Calculated properties

ordered SrHf₀.₇₅Ti₀.₂₅O₃ in P1̄ | PBE0 | electronic part of the relative permittivity (εel): 4.12 | lowest Γ-point optical vibrational wavenumber: 68 cm-1 | max. Gamma-point phonon frequency (incl. LO/TO splitting): 840 cm-1
SnMgAg₂Se₂S₂ in C2 | r²SCAN+rVV10 | heat of formation: -0.61 eV/atom